Calculations on an O atom (bonded to 1 In and 3 Zn; 2.62 Å from the defect) at an O vacancy (charge 0; the missing O was bonded to 1 In and 3 Zn; nearest metals Zn at 1.5 Å, Zn at 1.7 Å, Zn at 1.8 Å, In at 2.8 Å and In at 2.9 Å) in amorphous In-Zn oxide (In:Zn = 1:2) with LAK on r2SCAN geometries (remark: such values missed their lab check; a learned potential made the glass) yield a ¹⁷O quadrupole coupling C_Q (eQV_zz/h) of 2.97 MHz. With HSE06 on r2SCAN geometries, we obtain for an O atom (bonded to 2 In and 1 Ga; 2.88 Å from the defect) at an O vacancy holding one H (charge -1; as H on metal; the missing O was bonded to 1 In, 1 Ga and 1 Zn; nearest metals Ga at 1.5 Å, In at 1.9 Å, Zn at 2.4 Å, Ga at 3.4 Å and Ga at 3.6 Å) in amorphous In-Ga-Zn oxide (In:Ga:Zn = 2:1:1) (remark: such values missed their lab check; a learned potential made the glass; it may ionize in a larger cell; metals trap two of the electrons, and in HSE06 such forms are almost never as stable as charge +1) a ¹⁷O quadrupole coupling C_Q (eQV_zz/h) of 5.11 MHz. Calculations on an O atom (bonded to 1 In, 2 Ga and 1 Zn; 2.57 Å from the defect) at an O vacancy (charge 0; the missing O was bonded to 1 In, 2 Ga and 1 Zn; nearest metals Ga at 1.5 Å, Zn at 1.7 Å, Ga at 2.3 Å, In at 2.3 Å and Ga at 3.5 Å) in amorphous In-Ga-Zn oxide (In:Ga:Zn = 1:4:1) with HSE06 on r2SCAN geometries (remark: such values missed their lab check; a learned potential made the glass) yield a ¹⁷O quadrupole coupling C_Q (eQV_zz/h) of -3.15 MHz. Calculations on an O atom (bonded to 2 In and 1 Ga at 1.90 to 2.18 Å) (the lower in coupling of 2 such) in amorphous In-Ga oxide (In:Ga = 3:1) (defect-free, quenched sample 8) with LAK on r2SCAN geometries (remark: such values missed their lab check; a learned potential made the glass; the sign means little, as η is near 1) yield a ¹⁷O quadrupole coupling C_Q (eQV_zz/h) of -3.03 MHz. Calculations on an O atom (of a hydroxyl; neighbours Ga at 1.93 Å (which has 5 O), Ga at 1.94 Å (4 O); H at 0.970 Å; 0.97 Å from the defect) at interstitial H (charge +1; as a hydroxyl; nearest metals Ga at 2.5 Å, Ga at 2.5 Å, Zn at 2.9 Å, In at 3.0 Å and In at 3.9 Å) in amorphous phase of In-Ga-Zn-O with 1:2:1 cation stoichiometry with r²SCAN (remark: such values missed their lab check; a learned potential made the glass) yield a ¹⁷O quadrupole coupling C_Q (eQV_zz/h) of 7.66 MHz and an EFG asymmetry parameter η of 0.78. Calculations on an O atom (bonded to 4 Zn; 2.86 Å from the defect) at interstitial H (charge -1; as a hydroxyl; nearest metals Zn at 2.4 Å, Zn at 2.4 Å, Ga at 2.5 Å, Zn at 2.9 Å and Zn at 3.1 Å) in amorphous Ga-Zn oxide (Ga:Zn = 1:2) with r²SCAN (remark: such values missed their lab check; a learned potential made the glass; metals trap two of the electrons, and in HSE06 such forms are almost never as stable as charge +1; includes a lasting rearrangement of the glass) yield a ¹⁷O quadrupole coupling C_Q (eQV_zz/h) of -1.36 MHz and an EFG asymmetry parameter η of 0.89. Calculations on an O atom (bonded to 1 In and 2 Ga; 2.59 Å from the defect) at interstitial H (charge -1; as H on metal; nearest metals In at 1.7 Å, In at 3.0 Å, Ga at 3.1 Å, Ga at 3.3 Å and Ga at 3.6 Å) in amorphous phase of In-Ga-Zn-O with 2:3:1 cation stoichiometry with HSE06 on r2SCAN geometries (remark: such values missed their lab check; a learned potential made the glass; usually not the lowest form at this charge) yield a ¹⁷O quadrupole coupling C_Q (eQV_zz/h) of 5.98 MHz. Calculations on an O atom (bonded to 2 In, 1 Ga and 1 Zn; 3.50 Å from the defect) at an O vacancy with one H 2.7 Å away (charge -1; as H on metal; the missing O was bonded to 1 In, 1 Ga and 1 Zn; the metals nearest to the vacant site are Zn at 1.8 Å, In at 1.8 Å, In at 2.8 Å, In at 2.9 Å and Ga at 3.1 Å) in amorphous In-Ga-Zn oxide (In:Ga:Zn = 4:2:3) with HSE06 on r2SCAN geometries (remark: such values missed their lab check; a learned potential made the glass; metals trap two of the electrons, and in HSE06 such forms are almost never as stable as charge +1) yield a ¹⁷O quadrupole coupling C_Q (eQV_zz/h) of 3.38 MHz.